{"compound": "NaMnScTe3", "space_group": "Cmcm", "method": "r2SCAN+rVV10", "mh* along b [mₑ]": 0.54, "effective mass of holes in the a direction [mₑ]": 1.4, "mh* (∥ c) [mₑ]": 2.3}
{"compound": "Na3Np2VSe6", "space_group": "C2/m", "method": "r²SCAN", "centroid of the occupied Se 4p PDOS (EF = 0) [eV]": -2.83}
{"compound": "CaYRh2", "space_group": "P4/mmm", "method": "r²SCAN", "Ca–Rh nearest-neighbor distance [Å]": 2.94, "Y–Rh nearest-neighbor distance [Å]": 2.94}
{"compound": "C16H12NiO12", "space_group": "P-1", "method": "r2SCAN+rVV10 shifted to the HSE06 gap", "refractive index extrapolated to infinite wavelength": 1.83, "high-frequency dielectric constant": 3.33, "589 nm refractive index": 1.88, "long-wavelength birefringence": 0.502, "Δn at 589 nm": 0.580, "Abbe's number": 19}
{"compound": "Na2NbS3", "space_group": "P-1", "method": "r²SCAN", "E_f [eV atom⁻¹]": -1.32}
{"compound": "C16H8Cl2Cu2N4O2", "space_group": "P-1", "method": "r2SCAN+rVV10", "splitting of the top two valence bands [eV]": 0.06}
{"compound": "CuAlTeS", "space_group": "I212121", "method": "HSE", "calculated lowest direct bandgap [eV]": 1.77, "calculated Eg (with SOC) [eV]": 1.65, "calculated min. direct gap (incl. SOC) [eV]": 1.65}
{"compound": "Rb3SmDy2Se6", "space_group": "C2/m", "method": "r2SCAN+rVV10 shifted to the HSE06 gap", "remark": "4f levels left out", "direct absorption onset at α = 1 μm⁻¹ [eV]": 3.42, "calculated onset energy in excess of the band gap Eg [eV]": 0.74, "direct absorption onset at α = 10 μm⁻¹ [eV]": 3.51, "direct absorption coefficient at 589 nm [per μm]": 0.00, "η_max of an ideal 0.5 μm thick solar cell (direct transitions only) [%]": 1.3}